DFT results

r2SCAN+rVV10 predicts that TiAu2 (space group I4/mmm, no. 139) has a density of states within about 0.2 eV of the Fermi level of 0.447 states/eV per atom, a mean Fermi velocity of 3.297 10⁵ m/s, a spin polarisation near the Fermi level of 45.19 % and a largest spin moment on one atom of 0.449 μB.

DFT-HSE06 predicts that Zn3Al2 (space group I4/mmm) has a density of states within about 0.2 eV of the Fermi level of 0.251 states/eV per atom.

DFT-PBEsol gives Cr2Mn (space group Cmcm, no. 63) (ε_biax = +1.6% in the (010) plane, all other strains zero) a density of states within about 0.2 eV of the Fermi level of 1.259 states/eV per atom, an energy relative to the unstrained cell of 11.05 meV/atom and a mean in-plane stress, positive in tension of 9.736 GPa.

DFT-r2SCAN gives EuFeCoP2 (space group I-4m2) a density of states within about 0.2 eV of the Fermi level of 0.524 states/eV per atom, a spin polarisation near the Fermi level of 23.98 % and a largest spin moment on one atom of 6.833 μB.

MS-PBEl predicts that ordered LaRuGe0.5Si0.5 (space group P4mm, no. 99) (under 4 GPa pressure) has a density of states within about 0.2 eV of the Fermi level of 0.742 states/eV per atom.

OFR2 predicts that CoAuIn (space group Imma, no. 74) has a density of states within about 0.2 eV of the Fermi level of 0.841 states/eV per atom.

TM gives ordered Cd0.5Mg0.5Se (space group P4/mmm, no. 123) a density of states within about 0.2 eV of the Fermi level of 0.097 states/eV per atom.

DFT-r2SCAN predicts that half-Heusler MgPtSb (space group F-43m, no. 216) has a density of states within about 0.2 eV of the Fermi level of 0.392 states/eV per atom and a mean Fermi velocity of 8.480 10⁵ m/s.

vdW-DF3-opt2 predicts that CrB-type VB (space group Cmcm, no. 63) (ε_biax = +2.4% in the (100) plane) has a density of states within about 0.2 eV of the Fermi level of 0.333 states/eV per atom, a mean Fermi velocity of 3.879 10⁵ m/s, an energy relative to the unstrained cell of 19.56 meV/atom and a mean in-plane stress, positive in tension of 14.02 GPa.

rVV10 predicts that TaRh2 (space group Cmmm, no. 65) (ε_biax = +1.6% in the (001) plane) has a density of states within about 0.2 eV of the Fermi level of 0.482 states/eV per atom.

PBEsol+SOC gives BaRuFeSe6 (space group P312, no. 149) a density of states within about 0.2 eV of the Fermi level of 0.574 states/eV per atom, a largest spin moment on one atom of 1.405 μB and a largest orbital moment on one atom, in size of 0.094 μB.

DFT-HSE06 gives Au3Ag2 (space group I4/mmm, no. 139) (remark: doubtful) a density of states within about 0.2 eV of the Fermi level of 0.192 states/eV per atom.

optB88-vdW gives RuSn2 (space group I4/mcm, no. 140) (ε_biax = -1% in the (110) plane) a density of states within about 0.2 eV of the Fermi level of 0.756 states/eV per atom, an energy relative to the unstrained cell of 2.749 meV/atom and a mean in-plane stress, positive in tension of -2.084 GPa.

HISS predicts that Ni2InSn (space group Cmcm) has a density of states within about 0.2 eV of the Fermi level of 0.192 states/eV per atom.

LAK predicts that IrPdCuAl (space group F-43m, no. 216) (under uniaxial strain of +1% in the [110] direction, other dimensions fixed) has a density of states within about 0.2 eV of the Fermi level of 0.358 states/eV per atom and a mean Fermi velocity of 5.773 10⁵ m/s.

r2SCAN+rVV10 gives Ag2CoAl3 (space group P4/mmm, no. 123) a density of states within about 0.2 eV of the Fermi level of 0.194 states/eV per atom, a spin polarisation near the Fermi level of -10.62 % and a largest spin moment on one atom of 0.944 μB.

OFR2 gives Sn2PbSi (space group I-42d, no. 122) (uniaxially strained by +2% along [110]) a density of states within about 0.2 eV of the Fermi level of 0.071 states/eV per atom.

DFT-HSE06 gives WTiSiGe (space group Pmm2, no. 25) a density of states within about 0.2 eV of the Fermi level of 0.280 states/eV per atom.

optB86b-vdW gives VFe2Ni (space group R-3m) a density of states within about 0.2 eV of the Fermi level of 1.251 states/eV per atom, a mean Fermi velocity of 2.560 10⁵ m/s, a spin polarisation near the Fermi level of -24.64 % and a largest spin moment on one atom of 2.075 μB.

optPBE-vdW gives WSeTe (space group C2/m, no. 12) (ε_biax = -1% in the (100) plane) a density of states within about 0.2 eV of the Fermi level of 0.276 states/eV per atom, an energy relative to the unstrained cell of 3.040 meV/atom and a mean in-plane stress, positive in tension of -1.850 GPa.

r2SCAN+rVV10 predicts that CaRhPtO6 (space group P312) has a density of states within about 0.2 eV of the Fermi level of 0.211 states/eV per atom, a spin polarisation near the Fermi level of -85.35 % and a largest spin moment on one atom of 0.976 μB.

r2SCAN+D3(BJ) predicts that La2PSe (space group P4/mmm) (on the lattice of La2AsSe) has a density of states within about 0.2 eV of the Fermi level of 0.383 states/eV per atom and a mean Fermi velocity of 6.795 10⁵ m/s.

DFT-PBEsol predicts that Sc4Zn3Si (space group R-3m) has a density of states within about 0.2 eV of the Fermi level of 0.683 states/eV per atom, a shear modulus (Hill average) of 48.66 GPa, a Young's modulus (Hill average) of 123.3 GPa, an elastic constant C11 of 175.4 GPa, an elastic constant C12 of 54.73 GPa and an elastic constant C13 of 34.97 GPa.

v2-sregTM predicts that LaHg3Al (space group I4mm, no. 107) (ε_biax = +1% in the (001) plane) has a density of states within about 0.2 eV of the Fermi level of 0.426 states/eV per atom.

HISS predicts that ZrSnS2Te2 (space group P3m1, no. 156) (uniaxially strained by -1.5% along [11-20]) has a density of states within about 0.2 eV of the Fermi level of 0.157 states/eV per atom.

HISS gives Mg2Cd (space group C2/c, no. 15) (using the Mg2Rh cell parameters) a density of states within about 0.2 eV of the Fermi level of 0.217 states/eV per atom.

r2SCAN+rVV10 gives ZrV2TaN4 (space group P2/m) a density of states within about 0.2 eV of the Fermi level of 0.627 states/eV per atom, a spin polarisation near the Fermi level of 52.54 % and a largest spin moment on one atom of 1.841 μB.

DFT-PBEsol predicts that orthorhombic OsB2 (space group Pmmn) (at 3 GPa) has a density of states within about 0.2 eV of the Fermi level of 0.205 states/eV per atom, a Drude plasma energy (mean over directions) of 4.602 eV and a resistivity times mean free path, ρλ (mean over directions) of 15.03 10⁻¹⁶ Ω m².

DFT-HSE06 predicts that MgRuTe (space group F-43m, no. 216) has a density of states within about 0.2 eV of the Fermi level of 0.744 states/eV per atom and a mean Fermi velocity of 5.656 10⁵ m/s.

rev-vdW-DF2 predicts that Mg5Zr3 (space group I4/mmm, no. 139) has a density of states within about 0.2 eV of the Fermi level of 1.076 states/eV per atom.

DFT (LDA) gives MoAlSi (space group Fdd2, no. 43) a density of states within about 0.2 eV of the Fermi level of 0.599 states/eV per atom.

OFR2 gives Y2LuGaN (space group P4/mmm, no. 123) a density of states within about 0.2 eV of the Fermi level of 0.368 states/eV per atom.